[MS0] NbRu5NiAl5 (space group I-4m2, No. 119), v_Al⁰ center (site 3 of 3), 24-atom cell: near-Fermi-level density of states (DOS, window half-width ≈ 0.4 eV) = 0.574 states/eV per atom
[HSE06+D3(BJ)] HfZrTaSe6 (space group P3m1, No. 156), Nb_Ta center, 1 in 4: near-Fermi-level density of states (DOS, window half-width ≈ 0.4 eV) = 0.226 states/eV per atom